PBEsol run on AgGaSeSO8 (Cm) (remark: doubtful: the cell and its end members may not have kept one structure) finished: energy relative to the composition-weighted average of AgGaSe₂O₈ and AgGaS₂O₈ in their C2/m forms = 6.431 meV per atom